crystal; symmetry; method; mixing enthalpy with respect to P1 Sb2SnSe5 and P1 Sb2SnTe5 [meV atom⁻¹]
Sb2Se4SnTe; P1; r²SCAN+D3(BJ); 6.112